With PBEsol, we obtain for CuMn3Ni4 (Fmm2) (remark: doubtful: the cell and its end members may not have kept one structure) a ΔH_mix relative to NiCu (Pmmn) and NiMn (Pmmn) of -4.902 meV atom⁻¹.